First-principles data

formula	theory	remark	result
melt-quenched amorphous Al$_{0.75}$Si$_{0.25}$O$_{0.65}$N$_{0.65}$	r2SCAN+rVV10	a learned potential made the glass	mean Z*_Al 2.74 e; mean Z*_N -2.33 e; mean Z*_O -2.02 e; mean Z*_Si 3.08 e
melt-quenched amorphous 48Ta$_{2}$O$_{5}$–14.6Al$_{2}$O$_{3}$–29.3ZrO$_{2}$–8.1SiO$_{2}$ (mol%)	r2SCAN+rVV10	a learned potential made the glass	mean Z*_Al 3.24 e; mean Z*_O -2.32 e; mean Z*_Si 3.93 e; mean Z*_Ta 5.75 e; mean Z*_Zr 5.33 e
melt-quenched amorphous 78.7HfO$_{2}$–12.4Y$_{2}$O$_{3}$–9SrO (mol%)	r2SCAN+rVV10	a learned potential made the glass	mean Z*_Hf 4.85 e; mean Z*_O -2.47 e; mean Z*_Sr 2.64 e; mean Z*_Y 3.86 e
amorphous Sn39In22Zn22Al17 oxide	r2SCAN+rVV10	a learned potential made the glass	mean Z*_Al 2.88 e; mean Z*_In 3.25 e; mean Z*_O -2.04 e; mean Z*_Sn 3.97 e; mean Z*_Zn 2.18 e